Calculated properties

[PBE] CdGeS2 (Pm, no. 6): energy of mixing from GeS and CdS in the R3m structure = -11.18 meV/atom